{"formula": "Pt2GeSi", "sg": "Pmn21", "case": "(100) surface, 3.6 Å film", "xc": "PET-OMat-S (machine-learned potential)", "surface energy [J/m2]": 0.83}
{"formula": "Nb3MoCrN5", "sg": "P3m1, No. 156", "case": "S dopant on a N site (SN) (site 3 of 5), 5% S substitution", "xc": "DFT-PBEsol", "density of states within about 0.4 eV of the Fermi level [states/eV per atom]": 0.446}
{"formula": "NiPt", "sg": "R-3m", "case": "(11-20) surface, 6.7 Å film", "xc": "DFT-PBEsol", "magnetic moment [μB/atom]": 0.53}
{"formula": "ordered InTe0.5Se0.5", "sg": "P1, No. 1", "case": "neutral Te antisite on the Se site (TeSe) (site 4 of 4), 32-atom cell, μ_i = μ_i(pure element)", "xc": "DFT (LDA)", "remark": "doubtful: it includes the strain energy of another functional's geometry", "formation energy [eV]": 0.28}
{"formula": "BeGePAs", "sg": "R3m", "xc": "MACE-MPA-0 (machine-learned potential)", "bulk modulus [GPa]": 85}
{"formula": "Mg2CdZn3O6", "sg": "P31m, No. 157", "xc": "WC", "hole mass (harmonic mean over directions) [m_e]": 0.603}
{"formula": "AlBP2", "case": "2D slab", "xc": "PBE+D4", "ionization potential [eV]": 5.43}
{"formula": "ScSb2Se4Br", "case": "sheet", "xc": "DFT-HSE06", "electron affinity [eV]": 4.07}
{"formula": "Bi2Sb2STe5", "sg": "Cm, No. 8", "xc": "DFT-PBEsol", "formation energy [eV/atom]": -0.17}
{"formula": "Fe5Co4Ni", "sg": "P4/mmm, No. 123", "case": "(110) surface plane, 4.0 Å thick layer", "xc": "DFT-r2SCAN", "work function [eV]": 4.79}
{"formula": "ordered Ge0.25Si0.75", "sg": "C2, No. 5", "case": "neutral Si antisite on the Ge site (SiGe), 24-atom cell, Si-rich growth conditions", "xc": "DFT-PBEsol", "formation energy [eV]": 0.47}
{"formula": "ordered MgS0.8Se0.2", "sg": "R3m, No. 160", "case": "(11-20) surface plane, 8.1 Å thick layer", "xc": "PBE+D3", "ionization potential [eV]": 6.20}
{"formula": "ZrWC", "sg": "P3m1", "case": "(11-20) surface, 7.8 Å film", "xc": "SevenNet-l3i5 (machine-learned potential)", "surface energy [J/m2]": 2.82}
{"formula": "ordered CdI1.5Cl0.5", "sg": "R-3m, No. 166", "xc": "HSE06@PBE", "theoretical smallest direct gap [eV]": 2.788}
{"formula": "2H-copper indium oxide", "case": "neutral vacancy on the Cu sublattice (VCu), supercell size: 32 atoms", "xc": "r2SCANh+D4", "theoretical widest gap near the Fermi level [eV]": 0.989, "theoretical gap between filled and empty levels [eV]": 0.000, "net spin moment of the cell [μB]": 1, "largest spin moment on one atom [μB]": 0.166}
{"formula": "K2TaNbO6", "sg": "Pm, No. 6", "xc": "DFT-PBEsol", "lattice constant a [Å]": 4.003, "lattice constant b [Å]": 3.976, "lattice constant c [Å]": 8.000}
{"formula": "LuY2Ni3Sb3", "sg": "P3m1, No. 156", "case": "(11-20) surface plane, 9.0 Å thick layer", "xc": "DFT-PBE", "ionization potential [eV]": 3.57}
{"formula": "BiSbTe3", "case": "2D slab, in-plane strain ε_xx = ε_yy = +0.8%", "xc": "DFT-HSE06", "remark": "doubtful", "electron affinity [eV]": 4.38}
{"formula": "BaSrPt2Sb6", "sg": "Amm2", "xc": "DFT-PBE", "mean distance from Sr to its 18 nearest neighbours [Å]": 3.799}
{"formula": "AgInAsI", "sg": "R3m, No. 160", "case": "(11-20) surface plane, 6.5 Å thick layer", "xc": "DFT (LDA)", "electron affinity [eV]": 4.58}
{"formula": "AgGaSeTe", "sg": "P3m1", "case": "(11-20) surface, 5.8 Å film", "xc": "DFT-PBEsol", "remark": "doubtful: the cells may differ in a second way, such as a distortion that only some of them made, so their differences needn't come from the stated change", "mean distance to the nearest neighbour [Å]": 2.514, "distance between the film's outermost nuclei [Å]": 5.234, "shortest distance between two atoms [Å]": 2.439}
{"formula": "Sr2RuSnO6", "sg": "I4/m, No. 87", "xc": "DFT-PBE", "volume [Å³/atom]": 13.2}
{"formula": "TiTa2NbAl12", "sg": "Pmmm, No. 47", "case": "neutral vacancy on the Al sublattice (VAl) (site 5 of 6), supercell size: 32 atoms", "xc": "DFT-r2SCAN", "mean outward shift of the defect site's first shell of neighbours [Å]": -0.029, "largest shift of a host atom [Å]": 0.063}
{"formula": "yttria", "case": "(100) slab, ~11 Å thick", "xc": "WC", "electron affinity [eV]": 1.38}
{"formula": "ordered In0.5Ga0.5S", "sg": "R3m, No. 160", "case": "2D slab, 2L", "xc": "PBE+D3", "remark": "doubtful", "ionization potential [eV]": 5.77}
{"formula": "Al2NP", "sg": "R3m, No. 160", "case": "(11-20) surface plane, 3.4 Å thick layer", "xc": "DFT-PBEsol", "ionization potential [eV]": 5.92}
{"formula": "ZrWN2", "sg": "P-6m2, No. 187", "case": "(11-20) surface plane, 3.6 Å thick layer", "xc": "DFT-PBEsol", "surface energy [J/m2]": 1.51}
{"formula": "γ-germanium(IV) nitride", "case": "Si dopant on a Ge site (SiGe) (4-fold site), 1 out of 12", "xc": "DFT-PBE", "remark": "doubtful: it includes the strain energy of another functional's geometry", "substitution energy [eV]": -1.74}
{"formula": "LiBeAs", "sg": "P4/nmm", "case": "P substituting for As, 1 in 8", "xc": "DFT-PBEsol", "substitution energy [eV]": -0.29}
{"formula": "Al2SeS", "sg": "P63mc", "case": "sheet, 1 layer", "xc": "DFT-HSE06", "electron affinity [eV]": 3.74}
{"formula": "RuIr5", "sg": "C2/m, No. 12", "xc": "PET-MAD-S 1.6 (machine-learned potential)", "formation energy [eV/atom]": -0.01}
{"formula": "HfZrNbN3", "sg": "Imm2, No. 44", "case": "Ta dopant on a Nb site (TaNb), 11.1% Ta substitution", "xc": "revPBE", "density of states within about 0.4 eV of the Fermi level [states/eV per atom]": 0.323}